DFT results

| compound | space group | case | theory | calculated band-gap energy [eV] | observed |
|---|---|---|---|---|---|
| Sr<sub>2</sub>GaBiO<sub>6</sub> | C2/m | using the Sr<sub>2</sub>AuBiO<sub>6</sub> cell parameters | LDA | 0.31 | - |
| MgPtPd<sub>2</sub> | P4/mmm | - | PBEsol | 0.00 | - |
| Sr<sub>4</sub>SnTe<sub>5</sub> | I4/mmm | +0.75% uniaxial strain parallel to [001] | evGW0@PBEsol | 1.27 | - |
| Li<sub>2</sub>Au<sub>2</sub>SnPbO<sub>4</sub> | C2 | - | r2SCAN | 1.12 | - |
| Sn<sub>2</sub>S<sub>2</sub>SeTe | P1 | - | HISS | 0.61 | - |
| Cs<sub>2</sub>KMoBrF<sub>5</sub> | I4mm | ε<sub>biax</sub> = +1.5% in the (001) plane | HSE06 | 3.72 | - |
| Ti<sub>4</sub>C<sub>3</sub>N | Pm-3m | - | HSE06 | 0.00 | - |
| NiSnF6 | R-3 | -3% uniaxial strain along [0001] | HSE06 | 5.37 | - |
| monoclinic Ti2TaNbCu8 | C2/m | +2% biaxial strain in the (010) plane | r2SCAN+SOC | 0.00 | - |
| CrB-type VB | Cmcm | - | r2SCAN+D3(BJ) | 0.00 | band gap = 0 eV (metallic, no gap) |
| ordered HgS<sub>0.2</sub>Te<sub>0.8</sub> | Imm2 | - | HSE06 | 0.00 | - |
| IrSnTe | P2<sub>1</sub>/c | ε<sub>biax</sub> = -1.5% in the (001) plane | HISS+SOC | 0.68 | - |
| tetragonal zircon bismuth vanadium tetraoxide | I4<sub>1</sub>/amd | ε<sub>biax</sub> = +0.75% in the (001) plane | HSE06 | 3.95 | - |
| BF<sub>2</sub> | P2<sub>1</sub>/c | - | PBE0 | 7.58 | - |
| Sr<sub>2</sub>GeSiN<sub>4</sub> | I-4 | using the Ca<sub>2</sub>GeSiN<sub>4</sub> cell parameters | optB88-vdW | 3.76 | - |
| Al<sub>3</sub>PO<sub>7</sub> | R3m | - | r2SCAN+rVV10 | 6.25 | - |
| SnGe5C2 | Cmm2 | at 8 GPa | HSE12s | 0.00 | - |
| CaPbF<sub>4</sub> | P4/mmm | - | HSE12 | 6.21 | - |
| Hf2MnVPt4 | Cmmm, orthorhombic | - | PBEsol+DMFT | 0.00 | - |
| InGa<sub>2</sub>P<sub>3</sub> | Imm2 | - | SCAN | 1.73 | - |
| B20 RhSn | - | - | PBEsol+DMFT | 0.00 | - |
| layered hexagonal MgMoN<sub>2</sub> | - | uniaxial ε_[0001] = +2%, ε<sub>⊥</sub> = 0 | r2SCAN+SOC | 1.00 | - |
| zinc telluride (ZnTe) | - | +1% uniaxial strain parallel to [111] | GLLB-SC | 1.88 | unstrained ZnTe (cubic, F-43m): band gap = 2.26 eV (300 K) |
| BaZnO2 | Cmcm | - | HSE06 | 3.85 | - |